trigonal Ga2SbAs in No. 156, ordered P3m1 structure with 25% unlike-atom pairs; PBEsol; a-axis lattice constant 4.155 Å; c-axis length 13.69 Å; ρ 5.453 g/cc; ⟨dNN⟩ 2.519 Å
NbO2 in I41/amd, at 3 GPa; PBE; a-axis lattice constant 4.022 Å; c-axis length 8.775 Å; ρ 5.843 g/cc; ⟨dNN⟩ 2.012 Å; shortest Nb–neighbor distance in the first coordination shell 2.012 Å; first-shell Nb bond distance (max.) 2.153 Å; vs experimental value: NbO2 (I41/a) at ambient pressure: density = 5.9 g/cm³ (single crystal, 293 K)